Calculated properties

Crystal, Space group, Method, net magnetization [μB/atom]
rhombohedral PbOsCl6, "R-3, no. 148", r2SCAN+rVV10, 0.00
rhombohedral Y2O3, "R-3c, no. 167", r2SCAN, 0.00